RPBE//r²SCAN+rVV10 run on pristine CoSi2(111) slab with Si-Co-Si trilayer termination after I adsorption at 8.2 per nm², reaction I(g) → I(surface), surface area of 1.10 nm² per cell (remark: not checked against measurements) finished: mean reaction energy (from zero up to this coverage) = -1.55 eV
RPBE//r²SCAN+rVV10 run on hydroxylated, reconstructed SrO-terminated (001) surface of tetragonal SrTiO3, with OH bridging two Sr and lattice OH, after adsorbing 5.0 HCl per nm², reaction HCl(g) → HCl(surface, split or whole), surface area of 1.21 nm² per cell (remark: not checked against measurements; a rebuilt layer, which a real surface needn't reach) finished: mean reaction energy (from zero up to this coverage) = -1.35 eV, mean reaction energy (from 3.3 per nm² up to this coverage) = -1.35 eV
RPBE//r²SCAN+rVV10 run on clean Rh(111) surface after uptake of 12.1 N atoms/nm², reaction 1/2 N2(g) → N(surface), surface area of 0.75 nm² per cell (remark: r2SCAN+rVV10 missed its lab check; a rebuilt layer, which a real surface needn't reach; r2SCAN+rVV10's magnetism here may be an artefact) finished: mean reaction energy (from zero up to this coverage) = 0.79 eV, mean reaction energy (from 8.0 per nm² up to this coverage) = 1.48 eV
HSE06//r²SCAN+rVV10 run on Si(100)-p(2×2) + 3.4 N/nm², adsorbed on the bare buckled-dimer surface, reaction N(g) → N(surface), surface area of 1.18 nm² per cell (remark: r2SCAN+rVV10 missed its lab check on metals; a rebuilt layer, which a real surface needn't reach) finished: mean reaction energy (from zero up to this coverage) = -6.11 eV